| Crystal | Space group | Functional | Remark | E − E_pyrite [meV per atom] |
|---|---|---|---|---|
| palladium diselenide (PdSe2) | P6_3/mmc | optB88-vdW | doubtful: it includes the strain energy of another functional's geometry | 227.6 |